Calculated properties

With harmonic transition-state theory on optB88-vdW//rev-vdW-DF2, we obtain for the dissociation of adsorbed Al(CH3)3F into adsorbed Al(CH3)3 and F on Mo(321) (remark: the same calculation in rev-vdW-DF2 missed its lab check on barriers; a bond is so stretched that an adsorbate may be little more than its pieces; only an estimate, as no saddle converged) a 200 °C forward rate constant, log10(k/s⁻¹) of 9.5, a 300 °C forward rate constant, log10(k/s⁻¹) of 10.2 and a 400 °C forward rate constant, log10(k/s⁻¹) of 10.7.
With HSE06-D3(BJ)//r²SCAN+rVV10, we obtain for the reaction hexyne → C6H9* + H* (by C-H scission; hexyne = 3-hexyne) on amorphous WO3 with 4.1 OH per nm² (a model of tungsten's native oxide) (1.46 nm² cell) (remark: not checked against measurements; one patch of a glass that a learned potential made) an energy change of reaction from isolated reactants to adsorbed products of 0.32 eV.
Calculations on CH3I_ad → CH3_ad + I_ad on Al-terminated γ-TiAl (110) with r²SCAN+rVV10//rev-vdW-DF2 (remark: the same calculation in rev-vdW-DF2 missed its lab check; the slab's lower magnetic state isn't used) yield an activation energy (Ea) relative to the adsorbed reactant state of 0.71 eV and a transition-state energy referenced to the vapor-phase reactant of 0.26 eV.
Calculations on epsilon-TiH2 (I4/mmm) (r2SCAN structure) with LAK + Boltzmann transport with a constant mean free path (remark: the same calculation in r2SCAN missed its lab check) yield a weak-field ordinary Hall coefficient at 295 K with the magnetic field along the a axis of -1.09 ×10⁻¹⁰ m³/C, a low-field ordinary Hall coefficient RH at 295 K for B ∥ c of -6.27 ×10⁻¹⁰ m³/C and a direction-averaged ordinary low-field Hall coefficient RH at 295 K (negative for electrons) of -2.81 ×10⁻¹⁰ m³/C.